[PBEsol on HSE06 geometries] diamond-cubic Ge (Fd-3m), Fe_Ge, at the measured lattice, charge -2, spin 2, about D2d symmetry (remark: another electronic state than HSE06's): integrated spin density summed over all Fe sites = 3.04 electrons, integrated spin density summed over all Ge sites = 0.96 electrons